| Crystal | Symmetry | Case | Functional | Remark | Result |
|---|---|---|---|---|---|
| monoclinic gallium aluminum sulfide GaAlS₃ | #8 | - | PBEsol | - | separation of the closest pair of atoms 2.248 Å |
| trigonal ordered In₀.₅Ga₀.₅Se₀.₅Te₀.₅ | #156 | 2D sheet, 3 layers | LDA | doubtful | EA 4.86 eV |
| InI | Cmcm | - | SCAN | - | calculated band-gap energy 1.62 eV |
| cubic AuBi₂ intermetallic | #225 | (111) surface plane, 8.2 Å film | r2SCAN+D4 | doubtful: it includes the strain energy of another functional's geometry | surface energy 0.59 J/m² |
| trigonal ordered PtSe₁.₂₅Te₀.₇₅ | #156 | As substitutional on Te (site 1 of 3), 1 in 9 | optB88-vdW | doubtful: it includes the strain energy of another functional's geometry | substitutional energy 0.03 eV |
| hexagonal CoCu intermetallic | #187 | (112̄0) surface plane, 6.1 Å film | LDA | - | electron work function 4.65 eV |
| MnFe3 | P4/mmm | neutral Mn vacancy, 32-atom cell, Mn-rich | PET-OMat-S (machine-learned potential) | - | formation energy 1.98 eV |
| rhombohedral TlBiTe₂ (thallium bismuth ditelluride) | #166 | - | RPBE | doubtful: it includes the strain energy of another functional's geometry | E_f -0.34 eV atom⁻¹ |
| trigonal Zr₂HfCN₂ | #164 | (101̄0) surface plane, 8.4 Å film | r2SCAN | doubtful: it includes the strain energy of another functional's geometry | surface energy 2.82 J/m² |
| Hf₃S₄Se₂ | - | neutral antisite Se on the S sublattice (site 2 of 4) in a sheet, 27-atom cell, from the pure elements | PET-MAD-S 1.6 (machine-learned potential) | - | formation energy 0.46 eV |
| orthorhombic titanium platinum silicide TiPtSi₂ | #31 | (010) surface plane, 16.4 Å film | PBE+rVV10L | - | DOS within ~0.2 eV of EF 0.504 states/eV per atom |
| GaAl3As2SbP | Pm | Cd substituting for Ga, 1 in 4 | PBEsol | - | lattice constant a 7.103 Å; lattice parameter b 3.990 Å; lattice constant c 7.134 Å; mean dopant–neighbour distance over the 4 closest atoms 2.631 Å; change in cell volume per atom 0.696 % |